{"formula": "[PO(OH)3] (solvent: water)", "case": "tetrahedrally coordinated, S = 0 state", "xc": "ωB97M-V/SMD//B3LYP-D4 with no outer waters", "P–oxo Wiberg bond index": 1.22, "Wiberg index for the phosphorus–hydroxide bond": 0.78}